DFT-r2SCAN predicts that TiFeGe (space group I4/mmm, No. 139) has a plasma energy of 3.49 eV, a root mean square (RMS) electron velocity on the Fermi surface of 3.48 ×10⁵ m/s, a ρ0λ product of 14.9 ×10⁻¹⁶ Ω m², a lowest free-carrier plasma energy of 3.37 eV, a largest principal plasma frequency of 3.56 eV and a resistivity × MFP along the best axis of 14.6 ×10⁻¹⁶ Ω m².